First-principles data

MoO2Br2 adsorbed on a full inhibitor layer of acetylacetone (enol) (bound by Hacac + OH* → C5H7O2* + H2O; 3.6 per nm²), less one molecule per cell, on a-Al₂O₃ (7.2 OH/nm²) (1.11 nm² surface unit cell) was studied in r2SCAN+rVV10 (remark: one patch of a glass that a learned potential made; the slab has a lower form), where its shortest molybdenum–oxygen distance, from the molecule to the surface equals 2.06 Å, its vertical position of the precursor's Mo atom relative to the topmost non-hydrogen atom of the unperturbed layer, positive above equals -1.9 Å and its net Bader charge on the adsorbed molecule equals -0.20 e.